Calculated properties

At the DFT-r2SCAN level, a neutral germanium monovacancy (site 3 of 3) in Ge3 Si10 Sn1 (space group Cm) (28-atom supercell, elemental reference states) (remark: doubtful: it includes the strain energy of another functional's geometry) shows a formation enthalpy of 3.2 eV.
According to N12, neutral scandium on the bismuth site in a sheet of ScBiTe₃ (scandium bismuth telluride) (35-atom supercell, elemental reference states) (remark: doubtful: it includes the strain energy of another functional's geometry) has a formation enthalpy of -2.1 eV.